In1 P1, P antisite on the In site adjacent to a S dopant on a P site, charge +1, C3v symmetry
functional: PBEsol at r2SCAN's lattice
remark: further local modes may be missing
⟨d(P–P)⟩ over 3 P neighbors of the defect P (64-site cell, single k-point): 2.280 Å
mean S–In distance over 3 neighbors of the defect S atom in a 64-site cell with one k-point: 2.527 Å